Calculated properties

Formula; Symmetry; Case; expt.; Method; Remark; Result
Ca3Sc3Si2TaO14; P321; -; -; DFT-PBEsol; -; calculated lowest direct band-gap energy E_dir 4.496 eV
MgZn5S6; C222; lattice parameters set to MgCd5S6 values; -; DFT-PBEsol; -; calculated lowest direct band-gap energy E_dir 1.387 eV
orthorhombic FeSi2; -; -; Young's modulus 205 GPa; DFT-PBEsol; -; "Voigt–Reuss–Hill shear modulus 137.3 GPa; polycrystalline Young's modulus (Hill) 333.6 GPa; Poisson's ratio (Hill) 0.215; polycrystalline P-wave velocity 8.614 km/s; polycrystalline transverse sound velocity 5.191 km/s"
AgYS2; Amm2; -; -; TASK; -; calculated electronic band gap 2.57 eV
CSe2; P42/mnm; at a pressure of 1.5 GPa; -; HSE06+D3; -; calculated electronic band gap 2.60 eV
Bi2RuScO6; P4/mmm; -; -; MACE-MPA-0 (machine-learned potential); without LO-TO splitting; highest phonon wavenumber at q = 0 (without LO–TO splitting) 727 1/cm
Mg4IrPtAl2; P-6m2; at 2 GPa; -; DFT-PBEsol; -; calculated electronic band gap 0.00 eV
Li2Ba2BiSb; Imma; -; -; DFT-PBEsol; -; volume 30.6 Å³/atom
VSSe; Cm; lattice parameters set to MoSSe values; -; PBEsol+DMFT; -; "long-time d-shell moment in the paramagnet (maximum over sites) 0.527 μ_B; max. instantaneous d moment 1.845 μ_B; quasiparticle mass enhancement 1.527"
Cd2MgZn3S6; Pm; -; -; DFT-HSE06; -; calculated electronic band gap 2.80 eV
Mg2NiCd; Fm-3m; -; -; DFT-PBEsol; -; bulk modulus B0 73 GPa
CS2; P42/mnm; at a pressure of 2 GPa; -; DFT (LDA); -; effective mass of electrons 0.66 m₀
C6H2Cl2O4; P21/c; -; -; DFT-r2SCAN; -; harmonic average of the effective mass of holes over crystal directions 2.900 m₀
SrCu2Se4; I41/a; biaxially strained by +3.6% in the (001) plane; -; DFT-r2SCAN; -; relative change in the (001) interplanar spacing -3.381 %
ordered Hf2.5Ti1.5Ta3; Pm; -; -; DFT-HSE06; doubtful: it includes the strain energy of another functional's geometry; ΔEf 0.13 eV/atom
MnFe2PtNi2; P4mm; -; -; MACE-MPA-0 (machine-learned potential); -; volume 12.7 Å³/atom